Calculated properties

Sn(Si)–Vac(Si) in diamond cubic elemental silicon (charge -1, spin 1/2, about C2h symmetry, nucleus: Si with 4 Si at 2.36 to 2.38 Å, 6.69 Å from the atom with the most spin, mean of 2 alike) was studied in r²SCAN on HSE06 geometries (remark: sensitive to the k-mesh), where its net spin on the atom (in its Voronoi cell) equals -0.005 electrons.